First-principles data

Calculations on Zn4Be3Se3Te4 in R3m with DFT-r2SCAN yield a ρ_calc of 5.227 g/cm^3, an avg. NN distance rNN of 2.409 angstrom, a lattice constant a of 4.053 angstrom, a lattice constant c of 69.40 angstrom and an average distance from the Be site to its 4 nearest neighbors of 2.431 angstrom.